Simulation summary

| formula | space group | functional | first-neighbor distance r(Au–Te) [Å] | first-neighbor distance r(Tm–Te) [Å] | first-neighbor distance r(Ba–Te) [Å] |
|---|---|---|---|---|---|
| barium thulium gold telluride BaTmAuTe3 | Cmcm | r2SCAN+rVV10 | 2.74 | 3.06 | 3.48 |